First-principles data

- CaIn4Pd [#63]: r²SCAN volume 23.6 Å³ per atom
- Ac3Se2Si [#71]: r2SCAN+rVV10 electrons per atom (filled shells, Ac 6d) 2.0, electrons per atom (filled shells, Ac 5f) 0.3, band centre from the Fermi level (filled shells, Ac 5f) -3.02 eV, electrons per atom (filled shells, Si 3p) 3.1, band centre from the Fermi level (filled shells, Si 3p) -1.51 eV, electrons per atom (filled shells, Se 4p) 4.5
- GaSe8Ti4 [#166]: r²SCAN nearest neighbours (Ti–Se) 2.56 Å, nearest neighbours (Ga–Se) 2.77 Å
- PtRb2S2 [#36]: r2SCAN+rVV10 shifted to the HSE06 gap refractive index at 589 nm (along a) 2.70, refractive index at 589 nm (along b) 2.13, refractive index at 589 nm (along c) 2.22
- CrFeSb [#216]: r²SCAN magnetisation 0.23 T, spin polarisation at Fermi level 87 %
- CrCo2Pt [P4/mmm]: r²SCAN nearest neighbours (Co–Co) 2.59 Å, nearest neighbours (Cr–Pt) 2.59 Å
- B6Nb2Ti3 [#65]: r²SCAN bulk modulus 248 GPa
- AsBa2F2SbZn2 [#99]: r²SCAN energy above hull 10 meV/atom, cohesive energy 3.83 eV/atom, density 5.82 g/cm³, formation energy with spin-orbit coupling -2.055 eV/atom
- Ag2Bi2K3Rb [#6]: r2SCAN shifted to the HSE06 gap with spin–orbit coupling calculated onset above band gap 0.35 eV, onset of direct absorption at 10 per μm 1.80 eV, direct absorption at 589 nm 29 per μm, efficiency of an ideal solar cell 0.5 μm thick by direct absorption 23.0 %
- K3H2I [P-3m1]: r2SCAN+rVV10 distance to the next valence band 0.00 eV
- tetragonal spinel cupric chromite: r2SCAN+U bulk over shear modulus 2.28, longitudinal sound speed 7.43 km/s, transverse sound speed 3.91 km/s, mean sound speed 4.37 km/s, Debye temperature 601 K, minimum lattice thermal conductivity 1.8 W/(m K)
- Ge4Mn4Sc3 [#71]: r²SCAN mean Bader charge (Sc) 1.54 e, mean Bader charge (Mn) 0.26 e, mean Bader charge (Ge) -1.41 e